First-principles data

crystal, space group, method, result
CrZr₁₅O₇N₁₇, P1, DFT (r2SCAN), ρ 5.69 g/cc; decomposition energy (negative if stable) 59 meV per atom; cohesive energy (E_coh) 6.95 eV per atom
Hg₂InGa intermetallic, I-42d, r²SCAN+rVV10, average volume per atom 23 Å^3/atom